Simulation summary

## monoclinic Pd8Al2Sb (space group C2/m)
DFT-r2SCAN results
real part ε_1 of the complex permittivity for 633 nm light: -6.0
imaginary dielectric function ε_2(633 nm): 15

## tetragonal Sc2MgCu2Au2Al (space group P-4m2)
DFT-r2SCAN results
real part ε_1 of the complex permittivity for 633 nm light: -7.2
imaginary dielectric function ε_2(633 nm): 9.6

## tetragonal YFe2Si2B (space group P4/mmm)
DFT-r2SCAN results
real part ε_1 of the complex permittivity for 633 nm light: 2.7
imaginary dielectric function ε_2(633 nm): 17

## cubic ZrRh2Zn (space group Fm-3m)
DFT-r2SCAN results
real part ε_1 of the complex permittivity for 633 nm light: -4.1
imaginary dielectric function ε_2(633 nm): 13

## hexagonal Ti3N2S (space group P6_3/mmc)
DFT-r2SCAN results
real part ε_1 of the complex permittivity for 633 nm light: -17
imaginary dielectric function ε_2(633 nm): 12

## tetragonal HfTiNi2Cu2Al2 (space group P-4m2)
DFT-r2SCAN results
real part ε_1 of the complex permittivity for 633 nm light: 4.0
imaginary dielectric function ε_2(633 nm): 12

## BaSn3As3 (space group R-3)
r²SCAN+rVV10 results
real part ε_1 of the complex permittivity for 633 nm light: 12
imaginary dielectric function ε_2(633 nm): 5.1

## InZrSe2 (space group C2/m)
r²SCAN+rVV10 results
real part ε_1 of the complex permittivity for 633 nm light: 7.1
imaginary dielectric function ε_2(633 nm): 11

## cubic LaB6 (space group Pm-3m)
DFT-r2SCAN results
real part ε_1 of the complex permittivity for 633 nm light: 3.2
imaginary dielectric function ε_2(633 nm): 1.3

## tetragonal Sc5NS4 (space group I4/m)
DFT-r2SCAN results
real part ε_1 of the complex permittivity for 633 nm light: -3.0
imaginary dielectric function ε_2(633 nm): 3.6

## Sr2CaYS4 (space group P2/m)
DFT-r2SCAN results
real part ε_1 of the complex permittivity for 633 nm light: 1.8
imaginary dielectric function ε_2(633 nm): 0.49

## L12 ZrPt3 (space group Pm-3m)
DFT-r2SCAN results
real part ε_1 of the complex permittivity for 633 nm light: 12
imaginary dielectric function ε_2(633 nm): 37

## orthorhombic LaY3Pt2 (space group Pmc2_1)
DFT-r2SCAN results
real part ε_1 of the complex permittivity for 633 nm light: -2.6
imaginary dielectric function ε_2(633 nm): 19

## tetragonal SrNiAgGe (space group P4/nmm)
DFT-r2SCAN results
real part ε_1 of the complex permittivity for 633 nm light: -6.2
imaginary dielectric function ε_2(633 nm): 10

## orthorhombic Pd8CuTe2 (space group Immm)
DFT-r2SCAN results
real part ε_1 of the complex permittivity for 633 nm light: -8.0
imaginary dielectric function ε_2(633 nm): 18

## rhombohedral YSc2Au4Zn (space group R-3m)
DFT-r2SCAN results
real part ε_1 of the complex permittivity for 633 nm light: -11
imaginary dielectric function ε_2(633 nm): 12